Computed values

* conversion of surface-bound HCOOH to surface-bound CHOH and one O adatom on Ru(0001) with acac preadsorbed at an areal density of 2.5 nm⁻², 1.59 nm² cell, acac: acetylacetonate: harmonic transition-state theory on r2SCAN+rVV10//rev-vdW-DF2 (remark: the same calculation in rev-vdW-DF2 missed its lab check on clean surfaces' barriers) 200 °C forward rate constant, log10(k/s⁻¹) 3.6, 300 °C forward rate constant, log10(k/s⁻¹) 5.3, 400 °C forward rate constant, log10(k/s⁻¹) 6.4, log10 of the site-normalized backward rate constant in s⁻¹ at unit coverages, 300 °C -2.2
* reaction chd* → cyclo[CH2CHCHCHCHCH]* + H* on Mo/Si-terminated tetragonal MoSi2(110), chd: 1,3-cyclohexadiene: harmonic transition-state theory on RPBE//rev-vdW-DF2 (remark: the barrier may be too low, as DFT didn't follow the whole path) 200 °C forward rate constant, log10(k/s⁻¹) 4.1, 300 °C forward rate constant, log10(k/s⁻¹) 5.7, 400 °C forward rate constant, log10(k/s⁻¹) 6.9, log10 of the site-normalized backward rate constant in s⁻¹ at unit coverages, 300 °C 8.3, log10 of the reactive sticking coefficient at 300 °C -10.0
* decomposition of CH2CHCH* into CHCHCH* and H* over Ni/Si-terminated NiSi(010) (lattice constants ordered b < a < c): harmonic transition-state theory on r2SCAN+rVV10//rev-vdW-DF2 (remark: the same calculation in rev-vdW-DF2 missed its lab check on barriers) 200 °C forward rate constant, log10(k/s⁻¹) 3.4, 300 °C forward rate constant, log10(k/s⁻¹) 5.2, 400 °C forward rate constant, log10(k/s⁻¹) 6.5, log10 of the site-normalized backward rate constant in s⁻¹ at unit coverages, 300 °C 4.8
* reaction Si2H6* → 2 SiH3* on Ir(111) precovered with 2.5 Me-amd per nm², 1.61 nm² cell, Me-amd: N,N'-dimethylacetamidinate: harmonic transition-state theory on r2SCAN+rVV10//rev-vdW-DF2 (remark: the same calculation in rev-vdW-DF2 missed its lab check on clean surfaces' barriers; it may split as it lands; the path may rise further; only an estimate, as no saddle converged) 200 °C forward rate constant, log10(k/s⁻¹) 6.2, 300 °C forward rate constant, log10(k/s⁻¹) 7.0, 400 °C forward rate constant, log10(k/s⁻¹) 7.6
* reaction Rh(acac)(cod)* + O* → Rh(cyclo[CH2CH2CHCHCH2CHCHCH])(acac)* + OH* on Rh(211), acac: acetylacetonate, cod: 1,5-cyclooctadiene: harmonic transition-state theory on rev-vdW-DF2 (remark: this method missed its lab check on barriers; the barrier may be far too high, as the path may not begin at the reactant's lowest pose) 200 °C forward rate constant per site at unit coverages, log10(k/s⁻¹) -2.5, 300 °C forward rate constant per site at unit coverages, log10(k/s⁻¹) 0.3, 400 °C forward rate constant per site at unit coverages, log10(k/s⁻¹) 2.2
* transfer of one H atom from adsorbed cyclo[CH2CH2CH2CH2CH2] to the surface, giving cyclo[CH2CH2CH2CH2CH]*, on the aluminum-terminated (10-11) facet of Ni2Al3: harmonic transition-state theory on rev-vdW-DF2 (remark: this method missed its lab check on barriers) 200 °C forward rate constant, log10(k/s⁻¹) 2.9, 300 °C forward rate constant, log10(k/s⁻¹) 4.4, 400 °C forward rate constant, log10(k/s⁻¹) 5.5, log10 of the site-normalized backward rate constant in s⁻¹ at unit coverages, 300 °C 0.3, log10 of the reactive sticking coefficient at 300 °C -7.6
* Si3H8(ads) → SiH3SiH2SiH2(ads) + H(ads) on Si-terminated CoSi2(111), PF3-precovered at 1.8 nm⁻², 1.12 nm² cell: harmonic transition-state theory on optB88-vdW//rev-vdW-DF2 (remark: the same calculation in rev-vdW-DF2 missed its lab check on clean surfaces' barriers) 200 °C forward rate constant, log10(k/s⁻¹) 5.7, 300 °C forward rate constant, log10(k/s⁻¹) 6.8, 400 °C forward rate constant, log10(k/s⁻¹) 7.6, log10 of the site-normalized backward rate constant in s⁻¹ at unit coverages, 300 °C 2.9, log10 of the reactive sticking probability at 300 °C, assuming no blocking by the layer -3.3
* step in which adsorbed AlH(CH3)2 and adsorbed RuF5 react to give adsorbed AlH(CH3)2F and adsorbed RuF4 on Al/Ru-terminated RuAl(110): harmonic transition-state theory on RPBE//rev-vdW-DF2 (remark: close to its periodic image, so may depend on the cell's size; only an estimate, as no saddle converged) 200 °C forward rate constant per site at unit coverages, log10(k/s⁻¹) 2.4, 300 °C forward rate constant per site at unit coverages, log10(k/s⁻¹) 4.3, 400 °C forward rate constant per site at unit coverages, log10(k/s⁻¹) 5.6, log10 of the site-normalized backward rate constant in s⁻¹ at unit coverages, 300 °C -2.9
* decomposition of SiCl2OCH(CH3)2* into SiClOCH(CH3)2* and Cl* over Si/Ti-terminated TiSi2(131) in the C54 phase (lattice constants ordered a < b < c): harmonic transition-state theory on rev-vdW-DF2 (remark: this method missed its lab check on barriers) 200 °C forward rate constant, log10(k/s⁻¹) 12.5, 300 °C forward rate constant, log10(k/s⁻¹) 12.6, 400 °C forward rate constant, log10(k/s⁻¹) 12.6, log10 of the site-normalized backward rate constant in s⁻¹ at unit coverages, 300 °C 4.6
* Si2H6(ads) → SiH3SiH2(ads) + H(ads) on Si-terminated Mo3Si(110), CO-precovered at 3.0 nm⁻², 1.35 nm² cell: harmonic transition-state theory on rev-vdW-DF2 (remark: this method missed its lab check on clean surfaces' barriers; an adsorbate has partly split; the saddle has no imaginary mode on a rigid slab) 200 °C forward rate constant, log10(k/s⁻¹) 12.2, 300 °C forward rate constant, log10(k/s⁻¹) 12.2, 400 °C forward rate constant, log10(k/s⁻¹) 12.3, log10 of the site-normalized backward rate constant in s⁻¹ at unit coverages, 300 °C 9.0
* elementary step MoO2Cl2* → MoOCl2* + O* on CO-covered Mo(321) with 7.2 preadsorbed CO per nm², 1.11 nm² cell: harmonic transition-state theory on r2SCAN+rVV10//rev-vdW-DF2 (remark: the same calculation in rev-vdW-DF2 missed its lab check on clean surfaces' barriers; the layer rearranges into a higher form than its reference, and a lower one may exist; it may split as it lands; may be too fast, as any rise to the separated fragments isn't counted) 200 °C forward rate constant, log10(k/s⁻¹) 8.1, 300 °C forward rate constant, log10(k/s⁻¹) 9.0, 400 °C forward rate constant, log10(k/s⁻¹) 9.6
* dissociation of adsorbed CH3OH into adsorbed CH3 and OH on the Si-terminated Mo5Si3(110) surface: harmonic transition-state theory on optB88-vdW//rev-vdW-DF2 (remark: the same calculation in rev-vdW-DF2 missed its lab check on barriers; a structure isn't fully relaxed) 200 °C forward rate constant, log10(k/s⁻¹) 5.7, 300 °C forward rate constant, log10(k/s⁻¹) 7.1, 400 °C forward rate constant, log10(k/s⁻¹) 8.2, log10 of the site-normalized backward rate constant in s⁻¹ at unit coverages, 300 °C -5.7, log10 of the reactive sticking coefficient at 300 °C -4.2
* step Al(N(CH3)2)3* ⟶ Al(N(CH3)2)2* + N(CH3)2* over Al/Ni-terminated NiAl(110) bearing 6.1 × 10¹⁴ Cl atoms cm⁻², 1.64 nm² cell: harmonic transition-state theory on rev-vdW-DF2 (remark: this method missed its lab check on clean surfaces' barriers; the layer rearranges into a higher form than its reference, and a lower one may exist; the search may have missed a lower arrangement of the layer; may be too fast, as any rise to the separated fragments isn't counted) 200 °C forward rate constant, log10(k/s⁻¹) 4.8, 300 °C forward rate constant, log10(k/s⁻¹) 6.4, 400 °C forward rate constant, log10(k/s⁻¹) 7.6, log10 of the reactive sticking probability at 300 °C, assuming no blocking by the layer 0.0
* Ti(CH3)2* dissociation to Ti(CH2)(CH3)* + H* on the Ti5Si3(0001) surface exposing both Si and Ti: harmonic transition-state theory on optB88-vdW//rev-vdW-DF2 (remark: the same calculation in rev-vdW-DF2 missed its lab check on barriers; the program warned about an electronic state) 200 °C forward rate constant, log10(k/s⁻¹) 6.6, 300 °C forward rate constant, log10(k/s⁻¹) 7.7, 400 °C forward rate constant, log10(k/s⁻¹) 8.5, log10 of the site-normalized backward rate constant in s⁻¹ at unit coverages, 300 °C -0.1
* the reaction Al(N(CH3)2)3* + CuCl* → Al(N(CH3)2)3Cl* + Cu* on Al/Cu-terminated η2-CuAl(001) (axes b < c < a): harmonic transition-state theory on r2SCAN+rVV10//rev-vdW-DF2 (remark: the same calculation in rev-vdW-DF2 missed its lab check on barriers) 200 °C forward rate constant per site at unit coverages, log10(k/s⁻¹) -1.3, 300 °C forward rate constant per site at unit coverages, log10(k/s⁻¹) 1.0, 400 °C forward rate constant per site at unit coverages, log10(k/s⁻¹) 2.6, log10 of the site-normalized backward rate constant in s⁻¹ at unit coverages, 300 °C 4.1
* elementary step Al(C2H5)3* ⟶ Al(C2H5)2* + C2H5* on Al3Ta(110) (Al termination) precovered with 2.9 N(CH3)2/nm², 1.4 nm² cell: harmonic transition-state theory on r2SCAN+rVV10//rev-vdW-DF2 (remark: the same calculation in rev-vdW-DF2 missed its lab check on clean surfaces' barriers; it may split as it lands; the layer rearranges into a higher form than its reference, and a lower one may exist; may be too fast, as any rise to the separated fragments isn't counted) 200 °C forward rate constant, log10(k/s⁻¹) 9.9, 300 °C forward rate constant, log10(k/s⁻¹) 9.9, 400 °C forward rate constant, log10(k/s⁻¹) 10.0